Simulation summary

Within DFT-r2SCAN, tetragonal MgCu2GeTe4 in I-42m, tetragonal (remark: without LO-TO splitting) is found to have a maximum zone-center phonon frequency (no LO-TO splitting) of 264 cm^-1.